r2SCAN meta-GGA gives PaPdCu₄ [F-43m] an Im ε_inter at ħω = 0.5 eV of 43, an Im ε_inter at ħω = 0.75 eV of 26, an Im ε_inter at ħω = 1 eV of 25, an Im ε_inter at ħω = 1.25 eV of 24, an Im ε_inter at ħω = 1.5 eV of 22 and an Im ε_inter at ħω = 2 eV of 18.

r2SCAN meta-GGA gives BaPt₃In₄ [R-3m] an Im ε_inter at ħω = 0.5 eV of 73, an Im ε_inter at ħω = 0.75 eV of 39, an Im ε_inter at ħω = 1 eV of 26, an Im ε_inter at ħω = 1.25 eV of 26, an Im ε_inter at ħω = 1.5 eV of 31 and an Im ε_inter at ħω = 2 eV of 17.

r2SCAN meta-GGA gives MgAu₈Zn₂ [C2/m] an Im ε_inter at ħω = 0.5 eV of 123, an Im ε_inter at ħω = 0.75 eV of 73, an Im ε_inter at ħω = 1 eV of 44, an Im ε_inter at ħω = 1.25 eV of 25, an Im ε_inter at ħω = 1.5 eV of 16 and an Im ε_inter at ħω = 2 eV of 9.2.

r2SCAN meta-GGA predicts that BaNi5Ge3 [Cmcm] has an Im ε_inter at ħω = 3 eV of 7.6 and an Im ε_inter at ħω = 5 eV of 6.6.

r2SCAN meta-GGA predicts that Lu3Ni2Ge3 [Cmcm] has an Im ε_inter at ħω = 0.5 eV of 34, an Im ε_inter at ħω = 0.75 eV of 41, an Im ε_inter at ħω = 1 eV of 29, an Im ε_inter at ħω = 1.25 eV of 24, an Im ε_inter at ħω = 1.5 eV of 20 and an Im ε_inter at ħω = 2 eV of 17.

r2SCAN meta-GGA gives Pd₄Au₄Sn [I4/mmm] an Im ε_inter at ħω = 0.5 eV of 64, an Im ε_inter at ħω = 0.75 eV of 52, an Im ε_inter at ħω = 1 eV of 34, an Im ε_inter at ħω = 1.25 eV of 28, an Im ε_inter at ħω = 1.5 eV of 22 and an Im ε_inter at ħω = 2 eV of 16.

r2SCAN meta-GGA predicts that ordered YAs₀.₅P₀.₅ [P4/mmm] has an Im ε_inter at ħω = 0.5 eV of 0.94, an Im ε_inter at ħω = 0.75 eV of 0.52, an Im ε_inter at ħω = 1 eV of 6.3, an Im ε_inter at ħω = 1.25 eV of 10, an Im ε_inter at ħω = 1.5 eV of 12 and an Im ε_inter at ħω = 2 eV of 10.

r2SCAN meta-GGA gives LaPdCuAl₅ [Imm2] an Im ε_inter at ħω = 0.5 eV of 45, an Im ε_inter at ħω = 0.75 eV of 27, an Im ε_inter at ħω = 1 eV of 26, an Im ε_inter at ħω = 1.25 eV of 24, an Im ε_inter at ħω = 1.5 eV of 28 and an Im ε_inter at ħω = 2 eV of 30.

r2SCAN+rVV10 predicts that 2H-niobium diselenide [P6₃/mmc] has an Im ε_inter at ħω = 0.5 eV of 0.03, an Im ε_inter at ħω = 0.75 eV of 0.02, an Im ε_inter at ħω = 1 eV of 1.8, an Im ε_inter at ħω = 1.25 eV of 6.0, an Im ε_inter at ħω = 1.5 eV of 7.0 and an Im ε_inter at ħω = 2 eV of 5.2.

r2SCAN meta-GGA predicts that FeRh₂Zn [Fm-3m] has an Im ε_inter at ħω = 3 eV of 18 and an Im ε_inter at ħω = 5 eV of 6.0.

r2SCAN meta-GGA predicts that Ca₈PtSn₂ [C2/m] has an Im ε_inter at ħω = 3 eV of 8.1 and an Im ε_inter at ħω = 5 eV of 4.2.

r2SCAN meta-GGA predicts that LaY₂Pt₉ [R-3m] has an Im ε_inter at ħω = 3 eV of 15 and an Im ε_inter at ħω = 5 eV of 6.4.